Simulation summary

Compound & Space group & System & Functional & Median MFP of heat-carrying phonons [nm] & Median phonon group velocity (heat-carrying modes) [km s⁻¹] & κ-weighted median phonon relaxation time [ps] \\
\hline
Sr2AlRuO6 & Fm-3m & absolute temperature 600 K & r²SCAN & 2.4 & 3.6 & 0.79 \\
Ni2HfGeO6 & R3 & at 300 K & r2SCAN+U & 110 & 3.4 & 24 \\
LiZrNiGa & F-43m & absolute temperature 600 K & r²SCAN & 17 & 2.7 & 7.0 \\
kieserite-type NiSeO4·H2O & - & absolute temperature 300 K & r2SCAN+U & 24 & 2.7 & 8.4 \\
BaLa2PtO5 & P4/mbm & at 600 K & r²SCAN & 2.4 & 2.2 & 1.6 \\
In4AsP3 & Amm2 & absolute temperature 600 K & r2SCAN+rVV10 & 240 & 2.4 & 99 \\
Ca2BN2H & Pnma & absolute temperature 600 K & r²SCAN & 5.6 & 3.0 & 1.6 \\
Ba2La4CuPtO10 & Cmmm & absolute temperature 300 K & r²SCAN & 10 & 2.3 & 5.0 \\